{"compound": "In2AlAs3", "space_group": "No. 119", "method": "HSE06", "calculated least direct gap [eV]": 1.13}
{"compound": "CaMg4Bi2Te2", "space_group": "P-3m1", "method": "HSE06", "calculated band gap [eV]": 1.66}